Computed values

1. Ba2LiN4Re in P2_1/m, element: N, hole: whole: r2SCAN, with a whole hole first inflection point of the N K-edge with a full core hole 397.1 eV, photon energy of the first N K-edge NEXAFS peak (FCH) 397.6 eV, N K-edge XANES first-peak cross section (full core hole) 1.758 Mb, energy of the strongest N K-edge peak (full core hole) 397.6 eV